First-principles data

r²SCAN predicts that the (01-11) surface of hexagonal La2O3 [P-3m1] (remark: on (01−11), O next to La, H to La and O) has an energy barrier for H2O dissociation from the molecularly adsorbed state (r²SCAN) of 0.04 eV.
r²SCAN predicts that a (011) slab of GaIr4Ge3 [Pm] (remark: on the GaGe side of (011), O next to Ga, H to Ir) has an energy barrier for H2O dissociation from the molecularly adsorbed state (r²SCAN) of 0.57 eV, a transition-state (TS) energy for H2O splitting at the r2SCAN level of -0.04 eV and an adsorption energy ΔE_ads of H2O dissociated into neighboring fragments, calculated with r2SCAN of -0.64 eV.
r²SCAN predicts that a (010) slab of Ga9Ge2BiAs6 [Imm2] (remark: on the GaAs side of (010), O next to Ga, H to As) has an energy barrier for H2O dissociation from the molecularly adsorbed state (r²SCAN) of 0.95 eV and an adsorption energy ΔE_ads of H2O dissociated into neighboring fragments, calculated with r2SCAN of -0.41 eV.
r²SCAN gives a (10-10) slab of Zr3AlN2 [P63/mmc] (remark: on (10−10), next to Zr) an energy barrier for H2O dissociation from the molecularly adsorbed state (r²SCAN) of 0.30 eV and a transition-state (TS) energy for H2O splitting at the r2SCAN level of -0.54 eV.
r²SCAN gives the (001) surface of Ba3Sn2RuO9 [P4/mmm] (remark: on the SnO2 side of (001), O next to Sn, H to O and Sn) an energy barrier for H2O dissociation from the molecularly adsorbed state (r²SCAN) of 0.06 eV and a transition-state (TS) energy for H2O splitting at the r2SCAN level of -0.78 eV.
r²SCAN gives a (0001) slab of Sn8Ti13N7 [R3m] (remark: on the first side of (0001), next to Sn) an energy barrier for H2O dissociation from the molecularly adsorbed state (r²SCAN) of 1.40 eV, a r2SCAN H2O(g) dissociative chemisorption barrier of 1.30 eV, an adsorption energy ΔE_ads of H2O dissociated into neighboring fragments, calculated with r2SCAN of 0.75 eV and a transition-state (TS) energy for H2O splitting at the r2SCAN level of 1.30 eV.
r²SCAN predicts that a (001) slab of Bi11NdSbOSe7 [Cm] (remark: on the Se side of (001), O next to Nd, H to Nd and O) has an energy barrier for H2O dissociation from the molecularly adsorbed state (r²SCAN) of 0.23 eV and a transition-state (TS) energy for H2O splitting at the r2SCAN level of -0.71 eV.
r²SCAN gives the (111) surface of Mg2Ni21B6 [Fm-3m] (remark: on the first side of (111), nearest to B and Mg) an energy barrier for H2O dissociation from the molecularly adsorbed state (r²SCAN) of 0.93 eV, a transition-state (TS) energy for H2O splitting at the r2SCAN level of -0.07 eV and an adsorption energy ΔE_ads of H2O dissociated into neighboring fragments, calculated with r2SCAN of -0.55 eV.
r²SCAN predicts that a (111) slab of Zn7Pt48Ni7Y2 [Fm-3m] (remark: on the YPt12Zn3 side of (111), O next to Y, H to Pt and Y) has an energy barrier for H2O dissociation from the molecularly adsorbed state (r²SCAN) of 0.49 eV and a transition-state (TS) energy for H2O splitting at the r2SCAN level of -0.57 eV.
r²SCAN predicts that a (112) slab of PdW2Ta [P42/mmc] (remark: on (112), O next to Ta, H to Pd and Ta) has an energy barrier for H2O dissociation from the molecularly adsorbed state (r²SCAN) of 0.27 eV and a transition-state (TS) energy for H2O splitting at the r2SCAN level of -0.84 eV.
r²SCAN gives a (0001) slab of WC-type WN (remark: on (0001), O next to W, H to N and W) an energy barrier for H2O dissociation from the molecularly adsorbed state (r²SCAN) of 0.28 eV and a transition-state (TS) energy for H2O splitting at the r2SCAN level of -0.3 eV.
r²SCAN predicts that a (001) slab of AuW2Ti [P4/nmm] (remark: on (001), O next to Au, H to Au and Ti) has an energy barrier for H2O dissociation from the molecularly adsorbed state (r²SCAN) of 1.52 eV, a r2SCAN H2O(g) dissociative chemisorption barrier of 1.29 eV, an adsorption energy ΔE_ads of H2O dissociated into neighboring fragments, calculated with r2SCAN of 0.52 eV and a transition-state (TS) energy for H2O splitting at the r2SCAN level of 1.29 eV.
r²SCAN predicts that a (001) slab of Th3As5S [C2/m] (remark: on (001), O next to Th, H to As and Th) has an energy barrier for H2O dissociation from the molecularly adsorbed state (r²SCAN) of 0.73 eV.
r²SCAN predicts that the (100) surface of Ca2BiRu2O7 [Cmc21] (remark: on the O side of (100), O next to Ru, H to O and Ru) has an energy barrier for H2O dissociation from the molecularly adsorbed state (r²SCAN) of 0.36 eV and a transition-state (TS) energy for H2O splitting at the r2SCAN level of -0.58 eV.
r²SCAN gives a (113) slab of Cu3Pt2Li [Pmmm] (remark: on (113), O next to Cu and Li, H to Pt) an energy barrier for H2O dissociation from the molecularly adsorbed state (r²SCAN) of 0.54 eV, a transition-state (TS) energy for H2O splitting at the r2SCAN level of -0.09 eV and an adsorption energy ΔE_ads of H2O dissociated into neighboring fragments, calculated with r2SCAN of -1.45 eV.
r²SCAN predicts that a (112) slab of AuPd5Ac2 [P4/mmm] (remark: on (112), nearest to Ac and Pd) has an energy barrier for H2O dissociation from the molecularly adsorbed state (r²SCAN) of 0.51 eV and a transition-state (TS) energy for H2O splitting at the r2SCAN level of -0.45 eV.